Calculated properties

crystal	space group	system	method	change of the net moment by a vacancy [μB]
Sc₁₈Hf₄Zn₄₁	#1	neutral hafnium monovacancy	r2SCAN	0.98
TiRu₇O₁₆	#71	neutral oxygen monovacancy	r2SCAN	1.1